Simulation summary

Calculations on HfFe₄Pd (F4̄3m) with r²SCAN yield a formation energy of -0.18 eV/atom. Calculations on TaGaAl₂ (I4/mmm) with r2SCAN-L yield a formation energy of -0.31 eV/atom. Calculations on CdHg2Zn2Se5 (Imm2) with GGA-PBEsol yield a formation energy of -0.45 eV/atom. With MACE-MPA-0 (machine-learned potential), we obtain for Na₂ScO₆I (R3̄) a formation energy of -1.82 eV/atom. Calculations on In2Ga3P5 (I-4m2) with GGA-PBEsol yield a formation energy of -0.31 eV/atom. Calculations on potassium calcium bromide (KCaBr₃) (Cmcm) with optB88-vdW (remark: doubtful: it includes the strain energy of another functional's geometry) yield a formation energy of -2.31 eV/atom. Calculations on Al₅NAs₄ (Imm2) with r2SCAN+rVV10 yield a formation energy of -0.64 eV/atom. Calculations on LiIrS₂ (R3̄m) with HSE yield a formation energy of -0.86 eV/atom. Calculations on TaGaF₆ (Fm3̄m) with WC yield a formation energy of -2.84 eV/atom. Calculations on Sr₂Cu₂In (Immm) with rev-vdW-DF2 yield a formation energy of -0.23 eV/atom. With WC, we obtain for CsRbLiBi (P2₁/m) (remark: doubtful: it includes the strain energy of another functional's geometry) a formation energy of -0.44 eV/atom. Calculations on TaWSe₂Te₂ (P3m1) with rVV10 yield a formation energy of -0.32 eV/atom. Calculations on BaSr₇Sn₁₆ (Pm) with PET-OMAD-S (machine-learned potential) yield a formation energy of -0.54 eV/atom. Calculations on HfAuAl (F4̄3m) with rev-vdW-DF2 yield a formation energy of -0.59 eV/atom. Calculations on BaInGa₃ (I4̄m2) with PET-MAD-S 1.6 (machine-learned potential) yield a formation energy of -0.52 eV/atom. Calculations on BaPt2As (I-42d) with r²SCAN yield a formation energy of -0.90 eV/atom. Calculations on Zn2AsN3 (Cmc21) with LDA yield a formation energy of -0.41 eV/atom. With TM, we obtain for Ti₄S₅ (I4/m) a formation energy of -1.48 eV/atom. Calculations on Ti₆ZnSi (Pm3̄) with HSE yield a formation energy of -0.24 eV/atom. With LDA, we obtain for Ga₄AlP₃Sb₂ (R3m) a formation energy of -0.26 eV/atom. With r²SCAN, we obtain for BeZnSn₂As₄ (I4̄) a formation energy of -0.26 eV/atom. With optB88-vdW, we obtain for MnFe₂Pt₃ (P2/m) (remark: not the ground state; doubtful: it includes the strain energy of another functional's geometry) a formation energy of -0.21 eV/atom. Calculations on Ag₂Al (C2/c) with SOGGA11 yield a formation energy of -0.07 eV/atom. With r²SCAN, we obtain for LaYGaZn (F4̄3m) a formation energy of -0.51 eV/atom. With GGA-PBEsol, we obtain for AsGaO₂S (P4mm) a formation energy of -1.03 eV/atom. With WC, we obtain for BaLa (Cmmm) a formation energy of 0.16 eV/atom. With r²SCAN, we obtain for Y₃Au₃Ag₃Al₂Ga (Imm2) a formation energy of -0.56 eV/atom. Calculations on Ca₂TlIO₆ (R3) with HSE yield a formation energy of -1.55 eV/atom. Calculations on Cs5AuBr4 (I4/mmm) with AM05 (remark: doubtful: it includes the strain energy of another functional's geometry) yield a formation energy of -1.49 eV/atom. Calculations on CsZnP (P6₃/mmc) with r²SCAN yield a formation energy of -0.53 eV/atom. Calculations on Zn5S3SeTe (Imm2) with PET-MAD-S 1.6 (machine-learned potential) yield a formation energy of -0.87 eV/atom. Calculations on V2CrFe (Fm-3m) with MACE-MPA-0 (machine-learned potential) yield a formation energy of -0.14 eV/atom.